* gas-phase dissociative ionization e⁻ + SiMe3(nBu) → SiMe3⁺ + nBu + 2 e⁻: PBE0-D3(BJ)//ωB97X-D3(BJ) (remark: not checked against measurements) thermodynamic energy threshold E_thr at 0 K 9.86 eV
* gas-phase dissociative electron attachment e⁻ + TiCl(OMe) → Ti(OMe)⁻ + Cl: B2GP-PLYP-D3(BJ)//ωB97X-D3(BJ) (remark: not checked against measurements) thermodynamic energy threshold E_thr at 0 K 4.67 eV
* gas-phase ion-pair formation e⁻ + MoCpH(CO) → MoH(CO)⁺ + Cp⁻ + e⁻: PBE0-D3(BJ)//ωB97X-D3(BJ) (remark: not checked against measurements) thermodynamic energy threshold E_thr at 0 K 9.27 eV
* reaction C2F5COF(g) + e⁻ → CF3CFCFO⁺(g) + F(g) + 2e⁻, parent molecule: pentafluoropropionyl fluoride: PBE0-D3(BJ)//ωB97X-D3(BJ) thermodynamic energy threshold E_thr at 0 K 14.68 eV
* the gas-phase dissociative ionization e⁻ + ScMe2(OH) → ScMe2⁺ + OH + 2 e⁻: CCSD(T)//ωB97X-D3(BJ) (remark: not checked against measurements) thermodynamic energy threshold E_thr at 0 K 11.81 eV
* the gas-phase dissociative electron attachment e⁻ + SeO2F2 → SeOF2⁻ + O: PBE0-D3(BJ)//ωB97X-D3(BJ) (remark: not checked against measurements) thermodynamic energy threshold E_thr at 0 K 0.06 eV
* gas-phase dissociative ionization e⁻ + InMe2I → InMeI⁺ + CH3 + 2 e⁻: PBE0-D3(BJ)//ωB97X-D3(BJ) (remark: not checked against measurements) thermodynamic energy threshold E_thr at 0 K 9.18 eV
* the gas-phase dissociative ionization e⁻ + VO(OMe)3 → VO(OMe)2⁺ + OCH3 + 2 e⁻: B2GP-PLYP-D3(BJ)//ωB97X-D3(BJ) (remark: not checked against measurements) thermodynamic energy threshold E_thr at 0 K 11.53 eV
* gas-phase dissociative ionization e⁻ + Rh(Me-amd) → Rh + Me-amd⁺ (rearranged) + 2 e⁻, Me-amd: N,N'-dimethylacetamidinato: r2SCAN-D4//ωB97X-D3(BJ) (remark: not checked against measurements; a ground state's spin is unsure; an atom's spin-orbit lowering may be too small) thermodynamic energy threshold E_thr at 0 K 11.07 eV
* electron-induced dipolar dissociation of gaseous MoOBr into Br⁻ and MoO⁺: PBE0-D3(BJ)//ωB97X-D3(BJ) (remark: not checked against measurements; a ground state's spin is unsure) thermodynamic energy threshold E_thr at 0 K 8.43 eV
* electron-induced dipolar dissociation of gaseous SnCl3(NC4H8) into Cl⁻ and SnCl2(NC4H8)⁺, ligand: pyrrolidino: PBE0-D3(BJ)//ωB97X-D3(BJ) (remark: not checked against measurements) thermodynamic energy threshold E_thr at 0 K 7.54 eV
* gas-phase dissociative ionization e⁻ + Ge(OH)(Me-amd) → Ge(OH)⁺ + Me-amd + 2 e⁻, Me-amd: N,N'-dimethylacetamidinato: r2SCAN-D4//ωB97X-D3(BJ) (remark: not checked against measurements) thermodynamic energy threshold E_thr at 0 K 10.50 eV
* gas-phase dissociative electron attachment e⁻ + WO2(OiPr)2 → WO(OiPr)2⁻ + O: B2GP-PLYP-D3(BJ)//ωB97X-D3(BJ) (remark: not checked against measurements) thermodynamic energy threshold E_thr at 0 K 6.76 eV
* gas-phase ion-pair formation e⁻ + InH(NEtMe) → InH⁻ + NEtMe⁺ (rearranged) + e⁻: r2SCAN-D4//ωB97X-D3(BJ) (remark: not checked against measurements) thermodynamic energy threshold E_thr at 0 K 6.01 eV
* gas-phase dissociative electron attachment e⁻ + In(CH2tBu)Cl2 → In(CH2tBu)Cl + Cl⁻: B2GP-PLYP-D3(BJ)//ωB97X-D3(BJ) (remark: not checked against measurements) thermodynamic energy threshold E_thr at 0 K 0.38 eV
* gas-phase ion-pair formation e⁻ + SiMe(OEt)2 → SiMe(OEt)⁺ + OEt⁻ + e⁻: PBE0-D3(BJ)//ωB97X-D3(BJ) (remark: not checked against measurements) thermodynamic energy threshold E_thr at 0 K 9.47 eV